Simulation summary

GGA-PBEsol predicts that the (001) face of tetragonal Sr2TcO4 (space group I4/mmm) (12.8 Å film) has an electron work function of 2.1 eV.
r²SCAN predicts that V_{Ti} (q = 0) in a sheet of Hf2TiS6 (36-atom cell) (remark: doubtful) has an electron work function of 6.8 eV.
r²SCAN gives the (100) surface of LaRuAsO (space group P4/nmm) (6.1 Å film) an electron work function of 3.6 eV.
r²SCAN gives the (100) face of orthorhombic ScNiCu (space group Cmcm) (3.9 Å film) an electron work function of 4.0 eV.
HSEsol predicts that the (101) face of tetragonal Zr5AlPb2 (space group I4/mcm) (12.3 Å film) has an electron work function of 3.6 eV.
DFT-LDA predicts that the (010) face of monoclinic IrIn (space group C2/m) (6.7 Å film) has an electron work function of 4.8 eV.
r²SCAN predicts that the (001) face of monoclinic PtSbAs (space group P2_1/c) (9.4 Å film) has an electron work function of 4.9 eV.
GGA-PBEsol gives the (11-20) surface of Mn6CN2 (space group P-31m) (4.7 Å film) an electron work function of 3.8 eV.
r²SCAN+D4 gives the (11-20) face of rhombohedral LaAu4AgGa2 (space group R-3m) (6.7 Å film) an electron work function of 4.1 eV.
HSE gives the (110) surface of PdAg2GaF6 (space group P-1) (6.5 Å film) an electron work function of 6.5 eV.
HSE predicts that the (100) face of tetragonal CaTi2Ga4 (space group I4/mmm) (10.2 Å film) has an electron work function of 4.4 eV.
BLYP gives a slab cut parallel to the (110) plane of LaAu2 (about 8 Å thick, with Pt for the outermost Au) an electron work function of 2.9 eV.
AM05 predicts that the (110) face of tetragonal TiNb2Mn3 (space group P4/mmm) (4.2 Å film) has an electron work function of 3.9 eV.
GGA-PBEsol gives the (110) face of tetragonal Hf4MoPd3 (space group P4/mmm) (4.6 Å film) an electron work function of 4.0 eV.
HSE predicts that the (100) face of orthorhombic Pt4CuAl3 (space group Fmmm) (5.9 Å film) has an electron work function of 4.8 eV.
r²SCAN+SOC predicts that the (11-20) face of rhombohedral Nb2CSb (space group R-3m) (8.2 Å film) has an electron work function of 4.1 eV.
HISS predicts that the (10-10) face of hexagonal Mn5Rh (space group P-62m) (11.3 Å film) has an electron work function of 4.5 eV.
r²SCAN gives the (11-20) face of rhombohedral Fe2CoNi4 (space group R3m) (3.7 Å film) an electron work function of 4.1 eV.
vdW-DF2 gives the (100) face of tetragonal BaMg2AgSi (space group I4mm) (6.8 Å film) an electron work function of 3.7 eV.
HSE gives the (100) face of tetragonal CaCo2Si2 (space group I4/mmm) (9.6 Å film) an electron work function of 4.0 eV.
r²SCAN+rVV10 predicts that the (101) face of tetragonal Nb2Ni (space group I4/mcm) (11.4 Å film) has an electron work function of 4.2 eV.
vdW-DF2 gives the (0001) face of hexagonal AuAl (space group P6_3/mcm) (4.8 Å film) (remark: doubtful) an electron work function of 4.8 eV.
vdW-DF3-opt2 predicts that the (101) face of tetragonal Ti3Nb2Ru5 (space group P4/mmm) (12.0 Å film) has an electron work function of 4.0 eV.
HSE predicts that a slab cut parallel to the (100) plane of Y4Ru3Ni (about 7 Å thick ({110} on the underlying cubic axes), with Co for the outermost Ni) (remark: doubtful) has an electron work function of 3.6 eV.
HISS gives the (11-20) face of hexagonal TaMo2CN2 (space group P-6m2) (8.7 Å film) an electron work function of 4.6 eV.
DFT-LDA gives an atomically thin sheet of tetragonal TlCdF2Br (space group P4mm) (3 layers) (remark: doubtful) an electron work function of 2.8 eV.
r²SCAN+SOC predicts that an atomically thin sheet of trigonal HfZrTaS6 (space group P312) (1 layer) has an electron work function of 5.3 eV.
EV93 predicts that the (110) face of tetragonal Mn2FePtNi2 (space group P4mm) (7.7 Å film) has an electron work function of 4.0 eV.
GGA-PBEsol predicts that a slab cut parallel to the (10-10) plane of Mg6La2Ge3 (about 7 Å thick (on the ordered crystal's own axes), with Si for the outermost Ge) has an electron work function of 3.7 eV.
GGA-PBEsol predicts that the (101) face of tetragonal Hf5MnRh4 (space group P4/mmm) (9.4 Å film) has an electron work function of 3.9 eV.
AM05 gives the (10-10) surface of Ti3Ru2Sn3 (space group P-62m) (6.3 Å film) an electron work function of 3.8 eV.
r²SCAN gives the (010) face of orthorhombic TiNbMo4 (space group Cmmm) (14.3 Å film) an electron work function of 3.9 eV.